DFT results

Calculations on the reaction [In(H₂O)₆]³⁺ + C₇H₅N₂⁻ ⇌ [In(C₇H₆N₂)(OH)(H₂O)₄]²⁺ + H₂O in aqueous solution (ligand, in any protonation state: benzimidazole) with ωB97M-V/SMD//B3LYP-D4 with no outer waters (remark: this method missed its lab check; the method's mean absolute error on like measurements is 8.1 log units) yield a log10 of the stability constant at 25 °C of 20.7 and a standard free energy of reaction (ΔG°_r, 25 °C) of -118.4 kJ/mol.